formula & symmetry & case & functional & remark & result & experiment \\
\hline
triclinic As3Fe2P5Si8 & P1, No. 1 & - & hybrid DFT (HSE06) & - & enthalpy of mixing ΔH_mix from the P1 end members FeSi4P4 and FeSi4As4 9.765 meV/atom & - \\
orthorhombic F7FeNa2Ni & Imma, No. 74 & - & DFT-PBEsol & not the ground state & maximum spin magnetic moment on a single atom 4.013 μ_B & ordered moment 5 μB (weberite, for Fe) \\
Ti3Ir & Fm-3m & neutral Ti vacancy (next to 8 Ti), 32-atom cell & DFT (r2SCAN) & - & average nearest-neighbor outward relaxation at the defect site -0.135 Å; largest displacement of a host atom 0.135 Å & - \\
orthorhombic C3CrTaZr & Imm2, No. 44 & sulfur substituting for carbon (SC) (site 1 of 3), sublattice concentration 1/15 & HSE12 & - & average DOS within approximately ±0.4 eV of the Fermi level 0.104 states/eV per atom; spin polarisation in the vicinity of the Fermi level -47.58 %; total spin magnetic moment of the cell 13.07 μ_B; maximum spin magnetic moment on a single atom 2.544 μ_B & - \\
HfAuAg & P4/nmm & (100) surface, 8.6 Å film & DFT (r2SCAN) & - & calculated band gap 0.00 eV & - \\
rhombohedral Sc2Zn2Zr3 & R3m, No. 160 & (11-20) surface plane, t_film = 9.5 Å & r2SCAN+SOC & doubtful: the average over energy may be far from the value at the Fermi level itself, and can even change the other way & average DOS within approximately ±0.2 eV of the Fermi level 0.982 states/eV per atom & - \\
tetragonal Ir2V & I41/amd, No. 141 & - & r2SCAN+D3(BJ)-ATM & - & mean atomic volume 13.8 Å³/atom & - \\
Hf3V2Se9Te & P3m1 & neutral Hf-on-V antisite (next to 3 Se and 3 Te), 45-atom cell, from the pure elements & r2SCAN+D3(BJ) & doubtful: it includes the strain energy of another functional's geometry & formation energy E_f -1.95 eV & - \\